Calculated properties

| Formula | Case | Functional | Isotropic ¹¹B hyperfine coupling constant [MHz] | ¹¹B anisotropic hyperfine constant b (A∥ = a + 2b) [MHz] | ¹¹B quadrupolar coupling constant C_Q [MHz] | Voronoi spin population of the atom [electrons] |
|---|---|---|---|---|---|---|
| hexagonal boron nitride | substitutional magnesium on the boron site neighboring nitrogen on the boron site (Mg_B–N_B), at the measured lattice, charge 0, spin 1/2, about C1 symmetry, nucleus: B with 3 N at 1.44 to 1.47 Å, 2.46 Å from the atom with the most spin | PBEsol on HSE06 geometries | -0.17 | 2.60 | 3.03 | 0.051 |